Calculations on the gas-phase dissociation TaCl4Br → TaCl4 + Br with CCSD(T)//ωB97X-D3(BJ) (remark: not checked against measurements) yield a bond dissociation energy at 0 K of 2.91 eV.
Calculations on the gas-phase dissociation NbCl4(NEtMe) → NbCl3(NEtMe) + Cl with ωB97M-V//ωB97X-D3(BJ) (remark: not checked against measurements) yield a bond dissociation energy at 0 K of 2.93 eV.
With ωB97M-V//ωB97X-D3(BJ), we obtain for YCl3·OC4H8 → YCl3 + OC4H8 (gas phase) (thf: tetrahydrofuran) (remark: not checked against measurements) a bond dissociation energy at 0 K of 1.60 eV.
Calculations on the isolated THF adduct WCl5(thf) with one Cl atom split off to give WCl4(thf) (thf: tetrahydrofuran) with r2SCAN-D4//ωB97X-D3(BJ) (remark: not checked against measurements) yield a bond dissociation energy at 0 K of 3.03 eV.
With r2SCAN-D4//ωB97X-D3(BJ), we obtain for the gas-phase dissociation Ge(NH2)(dmamp) → Ge(dmamp) + NH2 (dmamp: 1-dimethylamino-2-methyl-2-propoxo) (remark: not checked against measurements) a bond dissociation energy at 0 K of 3.32 eV.
Calculations on the gas-phase dissociation Ru(CO)(tBu-dad) → Ru(tBu-dad) + CO (tBu-dad: 1,4-di-tert-butyl-1,4-diazabutadiene) with PBE0-D3(BJ)//ωB97X-D3(BJ) (remark: not checked against measurements; a ground state's spin is unsure) yield a bond dissociation energy at 0 K of 2.48 eV.
With CCSD(T)//ωB97X-D3(BJ), we obtain for the gas-phase dissociation InMe(NEt2) → In(NEt2) + CH3 (remark: not checked against measurements) a bond dissociation energy at 0 K of 0.72 eV.
With r2SCAN-D4//ωB97X-D3(BJ), we obtain for the gas-phase dissociation Hf(NiPr2)(OMe)3 → Hf(NiPr2)(OMe)2 + OCH3 (remark: not checked against measurements) a bond dissociation energy at 0 K of 4.90 eV.
With CCSD(T)//ωB97X-D3(BJ), we obtain for the gas-phase dissociation LaCl3(NHMe2) → LaCl2(NHMe2) + Cl (remark: not checked against measurements) a bond dissociation energy at 0 K of 5.63 eV.
With ωB97M-V//ωB97X-D3(BJ), we obtain for the gas-phase dissociation MgCp(OtBu) → Mg(OtBu) + Cp (remark: not checked against measurements) a bond dissociation energy at 0 K of 3.59 eV.
With PBE0-D3(BJ)//ωB97X-D3(BJ), we obtain for the reaction Ru(PF3)5(g) → Ru(PF3)4(g) + PF3(g) (remark: not checked against measurements) a bond dissociation energy at 0 K of 1.93 eV.
Calculations on the gas-phase dissociation Cr(CO)4(OH2) → Cr(CO)4 + H2O with r2SCAN-D4//ωB97X-D3(BJ) (remark: not checked against measurements) yield a bond dissociation energy at 0 K of 1.10 eV.
Calculations on the gas-phase dissociation NbCl5(PMe3) → NbCl5 + PMe3 with r2SCAN-D4//ωB97X-D3(BJ) (remark: not checked against measurements) yield a bond dissociation energy at 0 K of 1.27 eV.
Calculations on the gas-phase dissociation SeCl(OtBu) → Se(OtBu) + Cl with r2SCAN-D4//ωB97X-D3(BJ) (remark: not checked against measurements) yield a bond dissociation energy at 0 K of 2.68 eV.
With CCSD(T)//ωB97X-D3(BJ), we obtain for the gas-phase dissociation YH(OEt)2 → Y(OEt)2 + H (remark: not checked against measurements) a bond dissociation energy at 0 K of 2.92 eV.
Calculations on the gas-phase dissociation SbCl2(OiPr) → SbCl2 + OiPr with PBE0-D3(BJ)//ωB97X-D3(BJ) (remark: not checked against measurements) yield a bond dissociation energy at 0 K of 3.04 eV.
With PBE0-D3(BJ)//ωB97X-D3(BJ), we obtain for the gas-phase dissociation As(NEt2)2(OH) → As(NEt2)2 + OH (remark: not checked against measurements) a bond dissociation energy at 0 K of 3.48 eV.
Calculations on the gas-phase dissociation SiCpF3 → SiCpF2 + F with CCSD(T)//ωB97X-D3(BJ) (remark: not checked against measurements) yield a bond dissociation energy at 0 K of 7.03 eV.
With CCSD(T)//ωB97X-D3(BJ), we obtain for the gas-phase dissociation BCl2(dmp) → BCl(dmp) + Cl (dmp: 3-dimethylaminopropyl) (remark: not checked against measurements) a bond dissociation energy at 0 K of 5.07 eV.
With ωB97M-V//ωB97X-D3(BJ), we obtain for the gas-phase dissociation Co(CO)2(NO)(NMe3) → Co(CO)2(NO) + NMe3 (remark: not checked against measurements; spin-contaminated) a bond dissociation energy at 0 K of 1.09 eV.
Calculations on the dissociation of OsOF4 into OsOF3 and F in the gas phase with CCSD(T)//ωB97X-D3(BJ) (remark: not checked against measurements; some of this molecule's thresholds have a large triples correction) yield a bond dissociation energy at 0 K of 3.61 eV.
With B2GP-PLYP-D3(BJ)//ωB97X-D3(BJ), we obtain for the gas-phase dissociation Pt(CO)2(thf) → Pt(CO)(thf) + CO (thf: tetrahydrofuran) (remark: not checked against measurements) a bond dissociation energy at 0 K of 0.83 eV.
With B2GP-PLYP-D3(BJ)//ωB97X-D3(BJ), we obtain for the gas-phase dissociation MnCp(CO)(SMe2) → Mn(CO)(SMe2) + Cp (remark: not checked against measurements; spin-contaminated) a bond dissociation energy at 0 K of 4.03 eV.
With ωB97M-V//ωB97X-D3(BJ), we obtain for the gas-phase dissociation La(NH2)(OiPr)2 → La(NH2)(OiPr) + OiPr (remark: not checked against measurements) a bond dissociation energy at 0 K of 4.82 eV.
With CCSD(T)//ωB97X-D3(BJ), we obtain for the gas-phase dissociation InBr3(SMe2) → InBr2(SMe2) + Br (remark: not checked against measurements) a bond dissociation energy at 0 K of 3.43 eV.
With ωB97M-V//ωB97X-D3(BJ), we obtain for the gas-phase dissociation VH(NHMe)3 → VH(NHMe)2 + NHMe (remark: not checked against measurements; unsure, as CCSD(T) disagrees) a bond dissociation energy at 0 K of 3.00 eV.
Calculations on the gas-phase dissociation BCl3(PMe3) → BCl2(PMe3) + Cl with CCSD(T)//ωB97X-D3(BJ) (remark: not checked against measurements) yield a bond dissociation energy at 0 K of 4.67 eV.
With r2SCAN-D4//ωB97X-D3(BJ), we obtain for the gas-phase dissociation NbF5(NMe3) → NbF5 + NMe3 (remark: not checked against measurements) a bond dissociation energy at 0 K of 1.24 eV.
With B2GP-PLYP-D3(BJ)//ωB97X-D3(BJ), we obtain for the gas-phase dissociation W(C2Me2)(CO)5 → W(C2Me2)(CO)4 + CO (C2Me2: 2-butyne) (remark: not checked against measurements) a bond dissociation energy at 0 K of 0.91 eV.
With CCSD(T)//ωB97X-D3(BJ), we obtain for the gas-phase dissociation La(NH2)(OEt)2 → La(OEt)2 + NH2 (remark: not checked against measurements) a bond dissociation energy at 0 K of 3.82 eV.
Calculations on the gas-phase dissociation MgCp(tBu) → Mg(tBu) + Cp with r2SCAN-D4//ωB97X-D3(BJ) (remark: not checked against measurements) yield a bond dissociation energy at 0 K of 3.39 eV.
With ωB97M-V//ωB97X-D3(BJ), we obtain for gas-phase Pt(NH2)(pentane-2,4-dionato) → Pt(NH2) + pentane-2,4-dionato (acac: acetylacetonato) (remark: not checked against measurements) a bond dissociation energy at 0 K of 3.50 eV.